| Crystal | Method | Shortest Al-Al contact [Å] |
|---|---|---|
| Σ41 (443)[1-10] symmetric tilt grain boundary in fcc Al | r2SCAN | 2.64 |